Within r²SCAN ΔSCF, a Ga atom (neighbours O at 1.85, 1.86 and 1.93 Å; H at 1.58 Å; nearest metal In at 3.05 Å; 1.58 Å from the defect) at an O vacancy holding one H (charge +1; as H on metal; the missing O was bonded to 2 In and 1 Ga; nearest metals Ga at 1.8 Å, In at 2.5 Å, In at 2.5 Å, Zn at 3.2 Å and In at 3.6 Å) in amorphous oxide with a metal composition of In:Ga:Zn = 5:1:6 (remark: not checked against measurements; a learned potential made the glass; without the cell's charged background, about 0.2 eV higher per unit of positive charge) is found to have a Ga 2p XPS binding energy shift vs. the mean over Ga atoms in the defect-free film of 0.13 eV.
A Ga atom (with a share of the trapped electrons; neighbours O at 1.89, 1.90 and 1.97 Å; nearest metal Zn at 2.56 Å; 1.52 Å from the defect) at an O vacancy (charge 0; the missing O was bonded to 1 Ga and 2 Zn; nearest metals Ga at 1.5 Å, Zn at 1.8 Å, Zn at 2.1 Å, Ga at 2.8 Å and Ga at 3.3 Å) in a-Ga-Zn-O (cation ratio Ga:Zn = 1:1) was studied in LAK ΔSCF on r²SCAN geometries (remark: not checked against measurements; a learned potential made the glass), where its Ga 2p XPS binding energy shift vs. the mean over Ga atoms in the defect-free film equals -0.27 eV.
A Ga atom (with a share of the trapped electrons; neighbours O at 1.89, 1.91 and 1.96 Å; nearest metal Ga at 2.49 Å; 2.65 Å from the defect) at interstitial H (charge -1; as a hydroxyl; nearest metals In at 2.3 Å, Ga at 2.5 Å, Ga at 2.6 Å, Ga at 2.7 Å and Zn at 3.0 Å) in amorphous oxide with a metal composition of In:Ga:Zn = 2:3:1 was studied in r²SCAN ΔSCF (remark: not checked against measurements; a learned potential made the glass; metals trap two of the electrons, and in HSE06 such forms are almost never as stable as charge +1; includes a lasting rearrangement of the glass; without the cell's charged background, about 0.2 eV higher per unit of positive charge), where its Ga 2p XPS binding energy shift vs. the mean over Ga atoms in the defect-free film equals -0.39 eV.
A Ga atom (with a share of the trapped electrons; neighbours O at 1.88, 1.91 and 1.93 Å; nearest metal In at 2.63 Å; 2.63 Å from the defect) at interstitial H (charge -1; as a hydroxyl; nearest metals Ga at 2.5 Å, Ga at 2.5 Å, Ga at 2.6 Å, Ga at 2.6 Å and Ga at 2.9 Å) in a-In-Ga-O (cation ratio In:Ga = 1:5) was studied in r²SCAN ΔSCF (remark: not checked against measurements; a learned potential made the glass; metals trap two of the electrons, and in HSE06 such forms are almost never as stable as charge +1; includes a lasting rearrangement of the glass; without the cell's charged background, about 0.2 eV higher per unit of positive charge), where its Ga 2p XPS binding energy shift vs. the mean over Ga atoms in the defect-free film equals -0.41 eV.
Within LAK ΔSCF on r²SCAN geometries, the nearest metal to an H on metal at an O vacancy holding one H (charge -1; with two electrons trapped on metals) in amorphous oxide with a metal composition of In:Ga:Zn = 1:2:1 (remark: not checked against measurements; a learned potential made the glass; without the cell's charged background, about 0.2 eV higher per unit of positive charge; some sites may ionize in a larger cell; some sites aren't minima in HSE06; some sites include a lasting rearrangement of the glass; most sites are probably less stable than at charge +1) is found to have a Ga 2p core-level shift (CLS) averaged over 15 Ga sites and referenced to the mean Ga binding energy in the defect-free film of -0.24 eV, a lowest shift in Ga 2p core-electron binding energy (ΔCEBE) among 15 gallium sites, measured from the gallium mean in the defect-free film of -0.76 eV, a Ga 2p core-level shift (CLS) from the mean Ga 2p BE of the defect-free film, maximum across the 15 sites that are Ga of 0.27 eV, a Ga 2p core-level binding energy shift relative to the Ga average in the defect-free film, averaged over the 9 sites bonded to 3 O and 1 H of -0.17 eV and a Ga 2p core-level binding energy shift relative to the Ga average in the defect-free film, averaged over the 6 sites bonded to 4 O and 1 H of -0.35 eV.
Within LAK ΔSCF on r²SCAN geometries, a Ga atom (neighbours O at 1.86, 1.90, 1.94, 2.05 and 2.07 Å; nearest metal Ga at 2.77 Å; 2.53 Å from the defect) at interstitial H (charge +1; as a hydroxyl; nearest metals Ga at 2.5 Å, In at 2.6 Å, In at 2.7 Å, Ga at 2.9 Å and Zn at 3.0 Å) in amorphous oxide with a metal composition of In:Ga:Zn = 1:1:2 (remark: not checked against measurements; a learned potential made the glass; without the cell's charged background, about 0.2 eV higher per unit of positive charge) is found to have a Ga 2p XPS binding energy shift vs. the mean over Ga atoms in the defect-free film of 0.33 eV.
Within LAK ΔSCF on r²SCAN geometries, the nearest metal to an H on metal at an O vacancy holding one H (charge -1; with two electrons trapped on metals) in amorphous oxide with a metal composition of In:Ga:Zn = 2:1:2 (remark: not checked against measurements; a learned potential made the glass; without the cell's charged background, about 0.2 eV higher per unit of positive charge; most sites may ionize in a larger cell; some sites include a lasting rearrangement of the glass; most sites are probably less stable than at charge +1) is found to have a Ga 2p core-level shift (CLS) averaged over 7 Ga sites and referenced to the mean Ga binding energy in the defect-free film of 0.01 eV, a lowest shift in Ga 2p core-electron binding energy (ΔCEBE) among 7 gallium sites, measured from the gallium mean in the defect-free film of -0.30 eV, a Ga 2p core-level shift (CLS) from the mean Ga 2p BE of the defect-free film, maximum across the 7 sites that are Ga of 0.26 eV, a Ga 2p core-level binding energy shift relative to the Ga average in the defect-free film, averaged over the 4 sites bonded to 3 O and 1 H of 0.02 eV and a Ga 2p core-level binding energy shift relative to the Ga average in the defect-free film, averaged over the 3 sites bonded to 4 O and 1 H of 0.01 eV.
Within HSE06 ΔSCF on r²SCAN geometries, a Ga atom (neighbours O at 1.83, 1.85, 1.86 and 1.88 Å; nearest metal Ga at 2.92 Å) in Ga2O3 in the amorphous phase (defect-free quenched configuration #5) (remark: not checked against measurements; a learned potential made the glass) is found to have a Ga 2p XPS binding energy shift vs. the mean over Ga atoms in the defect-free film of 0.39 eV.
The silicon-gallium pair (Si_{Ge}–Ga_{Ge}) in argutite (GeO2) (charge -1, atom: Ga with 6 O at 1.95 Å, part of the defect) was studied in HSE06 ΔSCF on r²SCAN geometries (remark: such values missed their lab check, which had only other elements), where its Ga 2p binding energy minus that of gallium substituting for germanium in charge state -1 equals 0.07 eV.
Within HSE06 ΔSCF, a Ga atom (bonded to 3 As at 2.45 to 2.57 Å and 1 S at 2.52 Å; bonded to the added S; 2.6 Å into the In0.5Ga0.5As from the interface) at an As dangling bond (backed by one As, one Ga and one In) with S in place of the As (charge 0; 1.3 Å into the In0.5Ga0.5As from the interface) in a stack of Al2O3-covered, arsenic-terminated In0.5Ga0.5As(001) (remark: atoms' shifts narrowly missed their lab check; one small model of the interface; the alloy is an ordered stand-in) is found to have a Ga 2p core-level shift relative to the same atom in the defect-free structure of 0.13 eV.
A Ga atom (neighbours O at 1.82, 1.84 and 1.90 Å; H at 1.57 Å; nearest metal In at 3.04 Å; 1.57 Å from the defect) at an O vacancy holding one H (charge +1; as H on metal; the missing O was bonded to 2 In and 2 Ga; nearest metals In at 1.9 Å, Ga at 2.0 Å, In at 2.1 Å, Ga at 2.9 Å and Ga at 3.6 Å) in a-In-Ga-O (cation ratio In:Ga = 2:1) was studied in HSE06 ΔSCF on r²SCAN geometries (remark: not checked against measurements; a learned potential made the glass; includes a lasting rearrangement of the glass; without the cell's charged background, about 0.2 eV higher per unit of positive charge), where its Ga 2p XPS binding energy shift vs. the mean over Ga atoms in the defect-free film equals -0.11 eV.
Within PBEsol ΔSCF on r²SCAN geometries, Si on As's site next to interstitial Li in zinc-blende GaAs [F-43m] (charge 0, atom: Ga with 1 Si at 2.42 Å, 3 As at 2.46 to 2.52 Å and 1 Li at 2.80 Å, 2.4 Å from the defect) (remark: such values missed their lab check, which had only other elements; one k-point can split like atoms by about 0.3 eV) is found to have a Ga 2p BE shift vs. pristine crystal of -0.23 eV.
A Ga atom (neighbours O at 1.83, 1.84, 1.85 and 1.89 Å; nearest metal Zn at 3.24 Å) in amorphous oxide with a metal composition of In:Ga:Zn = 1:4:1 (defect-free quenched configuration #3) was studied in r²SCAN ΔSCF (remark: not checked against measurements; a learned potential made the glass), where its Ga 2p XPS binding energy shift vs. the mean over Ga atoms in the defect-free film equals -0.03 eV.
As on N's site next to Li on Ga's site in wurtzite GaN [P63mc] (charge -2, atom: Ga with 3 N at 1.96 Å and 1 As at 2.26 Å, 2.3 Å from the defect) was studied in PBEsol ΔSCF on r²SCAN geometries (remark: such values missed their lab check, which had only other elements), where its Ga 2p BE shift vs. pristine crystal equals -1.00 eV.
Substitutional technetium on the gallium site in CuAu-I ordered In<sub>0.5</sub>Ga<sub>0.5</sub>As [P-4m2] (In and Ga in alternate (001) planes (the real alloy is mostly random), charge 0, atom: Ga with 4 As at 2.48 to 2.50 Å, 4.1 Å from the defect) was studied in HSE06 ΔSCF on r²SCAN geometries (remark: such values missed their lab check, which had only other elements; one k-point can split like atoms by about 0.3 eV), where its Ga 2p BE shift vs. pristine crystal equals -0.09 eV.
A Ga atom (neighbours O at 1.89, 1.92, 1.97 and 2.13 Å; H at 1.68 Å; nearest metal Ga at 3.02 Å; 1.68 Å from the defect) at an O vacancy with one H 3.6 Å away (charge -1; as H on metal; the missing O was bonded to 1 In and 2 Ga; the metals nearest to the vacant site are In at 1.5 Å, Ga at 1.7 Å, In at 2.5 Å, Ga at 3.0 Å and Ga at 3.3 Å) in a-In-Ga-O (cation ratio In:Ga = 1:2) was studied in HSE06 ΔSCF on r²SCAN geometries (remark: not checked against measurements; a learned potential made the glass; metals trap two of the electrons, and in HSE06 such forms are almost never as stable as charge +1; without the cell's charged background, about 0.2 eV higher per unit of positive charge), where its Ga 2p XPS binding energy shift vs. the mean over Ga atoms in the defect-free film equals 0.07 eV.
A Ga atom (bonded to 3 O at 1.88 to 2.08 Å and 1 Ga at 2.61 Å; 1.5 Å from the defect's centre; 0.7 Å into the β-Ga2O3 from the interface) at an O vacancy (charge 0; 0.8 Å into the β-Ga2O3 from the interface) in a stack of a-Al2O3/(-201) β-Ga2O3 heterostructure was studied in PBEsol ΔSCF on HSE06 geometries (remark: atoms' shifts narrowly missed their lab check; one small model of the interface; the glass has partly ordered), where its Ga 2p core-level shift relative to the same atom in the defect-free structure equals -0.77 eV, its initial-state component of the Ga 2p CLS vs. the same atom in the defect-free cell equals -0.11 eV and its Ga 2p ΔBE, final-state part (with defect minus without, same atom) equals -0.66 eV.
A Ga atom (neighbours O at 1.82, 1.82, 1.84 and 1.93 Å; nearest metal Zn at 2.82 Å; 3.68 Å from the defect) at an O vacancy (charge +2; the missing O was bonded to 1 In, 1 Ga and 2 Zn; nearest metals Ga at 2.0 Å, Zn at 2.1 Å, Zn at 2.5 Å, In at 2.7 Å and Ga at 3.5 Å) in amorphous In-Ga-Zn oxide (In:Ga:Zn = 1:3:2) was studied in HSE06 ΔSCF on r²SCAN geometries (remark: not checked against measurements; a learned potential made the glass; includes a lasting rearrangement of the glass; without the cell's charged background, about 0.2 eV higher per unit of positive charge), where its Ga 2p XPS binding energy shift vs. the mean over Ga atoms in the defect-free film equals 0.17 eV.
A Ga atom (neighbours O at 1.78, 1.83, 1.84 and 1.93 Å; nearest metal In at 3.02 Å) in a-In-Ga-O (cation ratio In:Ga = 3:1) (defect-free quenched configuration #6) was studied in HSE06 ΔSCF on r²SCAN geometries (remark: not checked against measurements; a learned potential made the glass), where its Ga 2p XPS binding energy shift vs. the mean over Ga atoms in the defect-free film equals 0.01 eV.
Within HSE06 ΔSCF on r²SCAN geometries, a Ga atom (neighbours O at 1.83, 1.87, 1.87 and 2.29 Å; H at 1.73 Å; nearest metal Ga at 3.09 Å; 1.73 Å from the defect) at an O vacancy holding two H (charge +2; as one H on metal and a hydroxyl; the missing O was bonded to 3 Ga; nearest metals Ga at 1.9 Å, Ga at 2.0 Å, Ga at 2.4 Å, In at 3.3 Å and Ga at 3.3 Å) in a-In-Ga-O (cation ratio In:Ga = 1:1) (remark: not checked against measurements; a learned potential made the glass; without the cell's charged background, about 0.2 eV higher per unit of positive charge) is found to have a Ga 2p XPS binding energy shift vs. the mean over Ga atoms in the defect-free film of 0.72 eV.
Within LAK ΔSCF on r²SCAN geometries, a Ga atom (neighbours O at 1.94, 1.95, 1.99 and 2.06 Å; H at 1.61 Å; nearest metal Ga at 2.77 Å; 1.61 Å from the defect) at interstitial H (charge -1; as H on metal; nearest metals Ga at 1.6 Å, Zn at 2.1 Å, Ga at 2.3 Å, Ga at 2.9 Å and Ga at 3.1 Å) in amorphous Ga-Zn oxide (Ga:Zn = 2:1) (remark: not checked against measurements; a learned potential made the glass; usually not the lowest form at this charge; includes a lasting rearrangement of the glass; without the cell's charged background, about 0.2 eV higher per unit of positive charge) is found to have a Ga 2p XPS binding energy shift vs. the mean over Ga atoms in the defect-free film of -0.53 eV.
Within HSE06 ΔSCF on r²SCAN geometries, a Ga atom (with a share of the trapped electrons; neighbours O at 1.88, 1.90 and 1.97 Å; nearest metal Ga at 2.49 Å; 1.21 Å from the defect) at an O vacancy (charge 0; the missing O was bonded to 3 Ga; nearest metals Ga at 1.2 Å, Ga at 1.7 Å, Ga at 2.6 Å, Ga at 3.1 Å and Ga at 3.1 Å) in amorphous Ga-Zn oxide (Ga:Zn = 5:1) (remark: not checked against measurements; a learned potential made the glass; includes a lasting rearrangement of the glass) is found to have a Ga 2p XPS binding energy shift vs. the mean over Ga atoms in the defect-free film of -0.29 eV.
Within HSE06 ΔSCF on r²SCAN geometries, N on P's site next to a vacancy of Ga in zinc-blende GaP [F-43m] (charge -3, atom: Ga with 1 N at 1.91 Å and 3 P at 2.42 Å, 1.9 Å from the defect) (remark: such values missed their lab check, which had only other elements; one k-point can split like atoms by about 0.3 eV) is found to have a Ga 2p BE shift vs. pristine crystal of -0.89 eV.
The nearest metal to an H on metal at an O vacancy holding one H (charge +1) in amorphous oxide with a metal composition of In:Ga:Zn = 2:1:3 was studied in LAK ΔSCF on r²SCAN geometries (remark: not checked against measurements; a learned potential made the glass; without the cell's charged background, about 0.2 eV higher per unit of positive charge), where its Ga 2p core-level shift (CLS) averaged over 4 Ga sites and referenced to the mean Ga binding energy in the defect-free film equals 0.23 eV, its lowest shift in Ga 2p core-electron binding energy (ΔCEBE) among 4 gallium sites, measured from the gallium mean in the defect-free film equals 0.07 eV and its Ga 2p core-level shift (CLS) from the mean Ga 2p BE of the defect-free film, maximum across the 4 sites that are Ga equals 0.34 eV.